We ran DFT (PBEsol) on the (10-10) AgPd₂AuSn₂ surface [P-3m1] (4.0 Å thick) and found that its nearest-neighbor distance averaged over all atoms is 2.635 angstrom, its slab thickness d between the centres of the outermost atoms is 2.970 angstrom and its minimum distance between any two atoms is 2.553 angstrom.
When the (11-20) In₂GaAlP₄ surface [P3m1] (8.1 Å thick) is calculated with DFT (PBE), the ionisation energy is 5.5 eV.
When Fe₅Co₄Ni [P4/mmm] is calculated with r2SCAN meta-GGA, the D(E) averaged from about 0.4 eV below to about 0.4 eV above E_F is 0.593 states/eV per atom, the spin polarisation of the electronic states near the Fermi level is -58.21 % and the maximum local spin moment is 3.001 Bohr magnetons.
When the (11-20) surface of CdZn3O4 [P3m1] (6.6 Å film) is calculated with r2SCAN meta-GGA, the E_vac − E_CBM is 4.6 eV.
When the (001) pyrite iron diselenide surface (5.7 Å thick) is calculated with DFT (PBEsol) (remark: doubtful), the nearest-neighbor distance averaged over all atoms is 2.289 angstrom, the slab thickness d between the centres of the outermost atoms is 4.185 angstrom and the minimum distance between any two atoms is 2.285 angstrom.
When the (100) zirconium silicate surface [I-4m2] (5.6 Å thick) is calculated with HSE06@PBE, the computed direct band gap is 5.206 eV.
We ran r2SCAN meta-GGA on the (001) surface of beta-Ga2O3 [C2/m] (22.3 Å film) and found that its E_vac − E_CBM is 5.2 eV. Experiment gives Ga2O3 (C2/m) an electron affinity of 4 eV.
When N substituting for O (site 1 of 8) in HfZrTi2O8 [Pm] (6.25% N) is calculated with PBEsol+U, the net μ_spin per cell is 1 Bohr magnetons and the maximum local spin moment is 0.748 Bohr magnetons.